Computed values

We ran DFT-HSE06 on Hf on Y's site next to N on O's site in cubic Y2O3 (space group Ia-3) (charge -1, spin 1/2, on the Y site with 6 O at a mean 2.28 Å, about C1 symmetry, nucleus: Y with 6 O at 2.25 to 2.38 Å, 3.8 Å from the atom with the most spin) (remark: hardly checked against measurements for such a metal; the orbital term is left out, and may be large; the isotropic part lacks core polarization) and found that its smallest-magnitude principal component of A(⁸⁹Y) is -19.0 MHz, its yttrium-89 principal hyperfine coupling of intermediate magnitude is -20.0 MHz and its ⁸⁹Y principal hyperfine coupling constant (largest in magnitude) is -27.3 MHz.